DFT results

P at the Σ11 (113)[1-10] symmetric tilt grain boundary in fcc Rh, interstitial, 2.78 solute atoms per nm²
functional: r2SCAN
shortest P-Rh distance: 2.18 Å
Bader charge of the P solute: 0.33 e
expansion normal to the boundary, relative to the clean one: 0.26 Å